DFT results

NH3SO3 (No. 61) | r²SCAN+rVV10 | N 2p orbital occupancy per atom 4.2 | occupied N 2p band center relative to the valence band maximum -6.41 eV | H 1s orbital occupancy per atom 0.4 | occupied H 1s band center relative to the valence band maximum -7.04 eV | S 3p orbital occupancy per atom 1.4 | occupied S 3p band center relative to the valence band maximum -6.21 eV
ScMgRh4 (F-43m) | r2SCAN | single-crystal elastic constant C11 254 GPa | single-crystal elastic constant C12 142 GPa | single-crystal elastic constant C44 97.8 GPa
Ga3Au5Ca4 (No. 8) | r2SCAN | rigidity modulus 26.6 GPa | Young's modulus 71.0 GPa | Poisson's ratio (μ) 0.33 | volumetric mass density 8.66 g/cm^3 | bulk modulus −V(∂P/∂V) 68.6 GPa | universal anisotropy index (5G_V/GR + KV/KR − 6) 0.23
zeta-V2O5 (C2/m) | r²SCAN shifted to the HSE06 gap | principal refractive index at 589 nm (30° from a) 2.32 | n (E ∥ b, λ = 589 nm) 2.42 | n(589 nm) at 50° from c 2.43 [measured: V2O5 (Pmmn): refractive index 2.42]
InZn2Ag (No. 8) | r2SCAN | mean Ag Bader volume 19.9 Å^3 | mean Zn Bader volume 15.8 Å^3 | mean In Bader volume 20.6 Å^3
RhMnTiHf (No. 99) | r2SCAN | real relative permittivity (n² − k²) at 633 nm 8.8 | Im(ε) at 633 nm 23
Zn9Rh2Sr (No. 141) | r2SCAN | C_abs/V of a small sphere in water (400–700 nm) 18 μm²/μm³ | C_abs/V of a small sphere in water (700–1350 nm) 4.2 μm²/μm³
Al2InHf9 (No. 123) | r2SCAN | Al 3p orbital occupancy per atom 2.4 | aluminum 3p band centre (filled states only, Fermi level at zero) -2.65 eV
CuH10As4O16 (No. 2) | r²SCAN+rVV10 | single-crystal elastic constant C45 -6.1 GPa | single-crystal elastic constant C46 -1.8 GPa | single-crystal elastic constant C56 3.3 GPa
PbO2 (Pnma) | GW (G₀W₀@HSE06) | calculated energy gap 0.63 eV [measured: PbO2 (β, P42/mnm): optical gap 1.7 eV]
CrMgF6 (No. 149) | r²SCAN+U shifted to the HSE06 gap | no(589 nm) 1.64 | real part of the refractive index for E ∥ c at 589 nm 1.65
AuCo2S4 (No. 227), 197Au nuclear gamma resonance (NGR) spectrum | r2SCAN | quadrupole splitting (QS) at the Au site 0.00 mm/s
Ba6As2NTe (No. 14) | r²SCAN+rVV10 | magnetization 0.031 T | spin polarization at the Fermi level 80 %
YCeO2S (No. 156) | r2SCAN | convex hull distance ΔE_hull 22 meV per atom | atomization energy per atom 6.78 eV/atom | volumetric mass density 5.49 g/cm^3
TiLaCsS4 (No. 19) | r²SCAN+rVV10 | shortest Ti–S bond length 2.24 angstrom | shortest La–S bond length 2.93 angstrom | shortest Cs–S bond length 3.47 angstrom
MoTa2B6 (No. 191) | r2SCAN | total DOS at the Fermi energy calculated with SOC 0.32 per eV per atom